Computed values

r²SCAN gives Co₂Cu₃NiSn₆ (#148) (at 8 gigapascals) an average volume per atom of 16.6 A^3/atom.

AM05 gives Co₆Fe₂La₃Ru (#12) a theoretical electronic band gap of 0.00 eV.

GGA-PBEsol gives AgCOsY₂ (#123) a frequency of the lowest Γ-point optical mode (negative values denote imaginary frequencies) of 48.29 cm⁻¹.

GGA-PBEsol predicts that Li₂O₃Ti (#44) has a static ε_r of 43.2. Measurements on Li2O3Ti (β, monoclinic, C2/c) find a static permittivity of 22.2 (ceramic, microwave frequency, sintered at 1250 C, not fully dense (3.183 g/cm3)).

r²SCAN predicts that LiNa₂S₄Ta (#111) (-2% [100] uniaxial strain) has an E_strain of 1.186 meV/atom and a uniaxial stress σ (positive in tension) of -0.536 GPa.

r²SCAN predicts that CoCs₂FS₂ (#164) (+0.75% [0001] uniaxial strain) has a mean ε_trans of -0.160 %.

GGA-PBEsol gives LiAlC2O6 (R-3) a formation energy of -2.04 eV/atom.

r²SCANh+SOC gives CdSe₄TeZn₄ (#8) a theoretical electronic band gap of 1.81 eV.

evGW@r²SCAN gives Br₂ClSi (#12) (at 1 gigapascals) a theoretical electronic band gap of 7.41 eV.

HSEsol gives CrCu₈ (#139) a density of states within about 0.2 eV of the Fermi energy of 0.224 states/eV per atom, a degree of spin polarisation around E_F of -17.83 % and a highest spin moment of any atom of 3.818 μ_B.

DFT-LDA gives GeO (#129) a theoretical electronic band gap of 1.57 eV.

GGA-PBEsol predicts that AgAlCo₂ (#156) has a bulk elastic modulus of 154 GPa.

AM05 predicts that Pd5Sn (C2/m) has a density of states within about 0.2 eV of the Fermi energy of 0.593 states/eV per atom.

HSE predicts that PbS₈Sn₃ (#148) has a ρ of 4.246 g cm⁻³, a mean nearest-neighbour distance of 2.364 Å, a lattice constant a of 9.622 Å, a unit-cell edge length c of 12.00 Å, an average distance d_avg from Pb to the 6 nearest atoms of 2.991 Å and an average distance d_avg from Sn to the 6 nearest atoms of 2.934 Å.

GGA-PBEsol gives BaCdSb₂Sr (#36) (remark: without LO-TO splitting) a highest optical phonon frequency at Γ of 152 cm⁻¹.

GGA-PBEsol predicts that HfFeIrIn (F-43m) (+2.4% biaxial strain in the (110) plane, other dimensions held) has a density of states within about 0.2 eV of the Fermi energy of 0.308 states/eV per atom, an average v_F of 2.281 10⁵ m/s, an E_strain of 24.98 meV/atom and a half-trace of the in-plane stress tensor (compression negative) of 9.961 GPa.

PET-OMAD-S (machine-learned potential) predicts that Al₅LaRh (#123) has a bulk elastic modulus of 89 GPa.

r²SCAN predicts that Zr4CuGa (I422) has a room-temperature resistivity of 98.8 micro-ohm cm.

mBJ gives AlAs₂B (#115) (under biaxial strain of -3% in the (100) plane) a theoretical direct band gap of 0.629 eV.

DFT-LDA gives AgAs₂CuGa₄S₄ (#21) an average volume per atom of 20.3 A^3/atom.

BEEF-vdW gives SrCaPt3Zn (R3m) (-1.5% uniaxial strain along [1-100]) a density of states within about 0.2 eV of the Fermi energy of 0.330 states/eV per atom, an E_strain of 1.957 meV/atom and a uniaxial stress σ (positive in tension) of -2.077 GPa.

HSE gives AsO₆PSn (#149) a frequency of the lowest Γ-point optical mode (negative values denote imaginary frequencies) of -41.91 cm⁻¹.

r²SCAN predicts that MgNi2Al (P4/mmm) has a formation energy of -0.41 eV/atom.

HSE predicts that CuFeN (#129) (at 8 gigapascals) has a net magnetization of 1.41 μB per atom.